Within AM05, MgO2Sr (space group P4/nmm, No. 129) is found to have a computed VBM–CBM gap of 3.2 eV.
Ag2CuSn (space group I4/mmm, No. 139) was studied in HSE06, where its elastic modulus C33 equals 108.5 GPa, its elastic modulus C44 equals 29.70 GPa and its Poisson's ratio νH in the Hill approximation equals 0.424.
Within PBEsol, In6P5As (space group P-4m2) is found to have a speed of sound (shear waves, polycrystal) of 2.521 km s⁻¹ and a θD from elastic constants of 283.4 K.
Within vdW-DF-cx, CaIr2SiGe (space group I4mm) is found to have an E_f of -0.8 eV/atom.
Within r²SCAN, AsBaO6Pd (space group P312, No. 149) is found to have an average volume per atom of 14 Å³ per atom.
Within WC, Eu4Sb2O (space group I4/mmm) is found to have a magnetization M of 4.0 Bohr magnetons per atom.
Zn2OS (space group Pmmn) was studied in r²SCAN, where its E_f equals -1.1 eV/atom.
MoRuTaTi (space group P4mm, No. 99) was studied in HSE06, where its computed VBM–CBM gap equals 0.0 eV.
Within r²SCAN, Ti3Ru (space group Immm) is found to have a lowest zone-center optical phonon frequency (negative if imaginary) of 173.6 1/cm.
La2CSe (space group P63/mmc) was studied in r²SCAN, where its density equals 6.106 g/cm³, its mean nearest-neighbor separation equals 2.844 Å, its lattice parameter along the a axis equals 4.031 Å, its lattice constant c equals 14.26 Å and its mean distance between the lanthanum site and the 3 closest atoms equals 2.747 Å.
Mg4La2ZnHg3 (space group Amm2) was studied in r²SCAN (remark: doubtful: the cell and its end members may not have kept one structure), where its ΔE_mix vs. I4/mmm Mg2LaZn2 and I4/mmm Mg2LaHg2 equals -1.205 meV per atom.
SrCu2O2 (space group I41/amd) (+1.6% uniaxial strain along [110], other dimensions held) was studied in r2SCAN+D4 (remark: doubtful: the differences between the cells may be largely numerical noise or rounding), where its mean electronic dielectric constant ε∞ equals 5.538.